Simulation summary

RPBE against the same mixture relaxed again predicts that LiLaAg15Ga8Al7Se32 in No. 3 (compare: mixture) has a RPBE formation energy with respect to the mixture of competing phases of 17 meV/atom.
RPBE against the same mixture relaxed again predicts that BeAl2SiO6 in Pna21 (compare: mixture) has a RPBE formation energy with respect to the mixture of competing phases of 78 meV/atom.
RPBE against the same mixture relaxed again predicts that Fe3GaTe2 in No. 194 (compare: mixture) has a RPBE formation energy with respect to the mixture of competing phases of 30 meV/atom.
RPBE against the same mixture relaxed again gives Lu14Si14O47 in No. 8 (compare: mixture) a RPBE formation energy with respect to the mixture of competing phases of 35 meV/atom.
RPBE against the same mixture relaxed again gives Cr17FeSi36 in No. 123 (compare: mixture) a RPBE formation energy with respect to the mixture of competing phases of 15 meV/atom.
RPBE against the same mixture relaxed again predicts that Mo20FeSi42 in No. 3 (compare: mixture) has a RPBE formation energy with respect to the mixture of competing phases of 45 meV/atom.
RPBE against the same mixture relaxed again gives Cs2Ba4CuZn4Ge4Si25 in No. 82 (compare: mixture) a RPBE formation energy with respect to the mixture of competing phases of 34 meV/atom.
RPBE against the same mixture relaxed again gives Pb2Sc5Zr2N6 in P63/mmc (compare: mixture) a RPBE formation energy with respect to the mixture of competing phases of 66 meV/atom.